{"formula": "InGaZnO4 quenched into the amorphous state at 3 K ps⁻¹", "case": "O atom (of those within 4 Å) whose 1s level changes most at an O vacancy (charge +2)", "xc": "r²SCAN with half a core hole", "remark": "such values missed their lab check; a learned potential made the glass; some sites aren't minima in HSE06; some sites include a lasting rearrangement of the glass", "onset energy E_onset of the O K absorption edge at 0.25 Mb (average of 16 site values, 1 eV broadening, calibrated against the measured ZnO peak) [eV]": 531.78, "oxygen K-edge X-ray absorption threshold, lowest of 16 sites, taken where the cross section reaches 0.25 Mb with 1 eV broadening and calibration against the measured peak of ZnO [eV]": 530.76, "16-site maximum of the O K-shell photoabsorption threshold Eth (0.25 Mb crossing, 1 eV smearing, calibrated to the experimental ZnO peak position) [eV]": 532.55, "1σ width of the distribution of O K-edge absorption onset energies over 16 sites [eV]": 0.55, "intensity-weighted mean energy of O K-edge absorption in the 528–548 eV range, averaged over 16 sites, with spectra broadened by 1 eV and calibrated to the measured peak of ZnO [eV]": 538.69, "minimum over 16 sites of the intensity-weighted mean energy of the O K-edge absorption in the 528–548 eV range, with 1 eV broadening and calibration to the measured ZnO peak [eV]": 537.91}